Calculations on a Pd atom occupying an In lattice site in indium gallium phosphide In3GaP4 (No. 215) with r²SCAN, against HSE06's band edges yield a defect donor level below the conduction band edge of 1.46 eV, an acceptor energy level E_A measured from the top of the valence band of 0.64 eV and an ionization energy of the deepest defect level, measured from the nearer band edge of 0.64 eV.

Calculations on a Cr atom occupying a Nb lattice site in monoclinic WNb12O33 with r²SCAN, against HSE06's band edges yield a defect donor level below the conduction band edge of 1.94 eV, an acceptor energy level E_A measured from the top of the valence band of 2.18 eV, an ionization energy of the deepest defect level, measured from the nearer band edge of 1.50 eV, a defect emission peak energy of 0.86 eV and a classical capture barrier of 0.17 eV.

With r²SCAN+rVV10, against HSE06's band edges, we obtain for an interstitial Cu atom in SnSCNF (No. 62) a defect donor level below the conduction band edge of 1.19 eV, an acceptor energy level E_A measured from the top of the valence band of 2.37 eV and an ionization energy of the deepest defect level, measured from the nearer band edge of 1.19 eV.

Calculations on Sc on Ti's site in Sr4Ti3O10 (I4/mmm) with r²SCAN, against HSE06's band edges yield a defect donor level below the conduction band edge of 3.10 eV, an acceptor energy level E_A measured from the top of the valence band of 0.43 eV, an ionization energy of the deepest defect level, measured from the nearer band edge of 0.43 eV, a defect emission peak energy of 1.86 eV and a classical capture barrier of 0.80 eV.

With r²SCAN, against HSE06's band edges, we obtain for an interstitial Au atom in rocksalt zinc oxide (No. 225) a defect donor level below the conduction band edge of 0.11 eV and an ionization energy of the deepest defect level, measured from the nearer band edge of 0.11 eV.

Calculations on Tl on Mg's site in MgCd3S4 (P-43m) with r²SCAN+rVV10, against HSE06's band edges yield a defect donor level below the conduction band edge of 0.98 eV, an ionization energy of the deepest defect level, measured from the nearer band edge of 0.98 eV, a defect emission peak energy of 1.10 eV and a classical capture barrier of 0.49 eV.

Calculations on interstitial Mg in Ca2GeO4 (Pnma) with r²SCAN, against HSE06's band edges yield a defect donor level below the conduction band edge of 1.68 eV and an ionization energy of the deepest defect level, measured from the nearer band edge of 1.68 eV.

Calculations on Ni on Cu's site in Cu2ZnSiTeSe3 (Cm) with r²SCAN, against HSE06's band edges yield a defect donor level below the conduction band edge of 0.92 eV, an ionization energy of the deepest defect level, measured from the nearer band edge of 0.41 eV and a dopant acceptor ionization energy E_A − E_V of 1.31 eV.